DFT results

Calculations on Ru4PtNi [Cm] (Cm chemical order, 50% hetero-pairs) with r2SCAN yield a formation energy from the elements of 0.10 eV/atom.
Calculations on Fe6PtPdAg2 [P4mm] with MACE-MPA-0 (machine-learned potential) yield a formation energy from the elements of 0.13 eV/atom.
Calculations on MoO2 [Pbcn] with LAK (remark: doubtful: it includes the strain energy of another functional's geometry) yield a formation energy from the elements of -2.13 eV/atom. When MoO2 (P21/c) is measured, the formation enthalpy is -583.7 kJ/mol (298 K, nonstoichiometric compound).
With PBEsol, we obtain for Ca3Sn2O7 [I4/mmm] a formation energy from the elements of -2.32 eV/atom.
With r2SCAN, we obtain for ZrVSi2O7 [C2] (spins ferromagnetic) a formation energy from the elements of -3.09 eV/atom.
Calculations on In3Al2P3Sb2 [Imm2] with AM05 (remark: doubtful: it includes the strain energy of another functional's geometry) yield a formation energy from the elements of -0.18 eV/atom.
Calculations on L12 CrPd3 [Pm-3m] with RPA@PBEsol (remark: doubtful: it includes the strain energy of another functional's geometry) yield a formation energy from the elements of -0.16 eV/atom.
With PBEsol, we obtain for Zn6GaAl [Cmmm] (chemically ordered, Cmmm) a formation energy from the elements of 0.03 eV/atom.
With WC, we obtain for YInCu2Te4 [P2/m] (remark: doubtful: it includes the strain energy of another functional's geometry) a formation energy from the elements of -0.41 eV/atom.
Calculations on AuInSb [I4mm] with HSE06 yield a formation energy from the elements of 0.07 eV/atom.
Calculations on PbTe3 [P4/nmm] with PBEsol yield a formation energy from the elements of -0.13 eV/atom.
With r2SCAN, we obtain for BaRa2In3Si3H3 [R3] a formation energy from the elements of -0.42 eV/atom.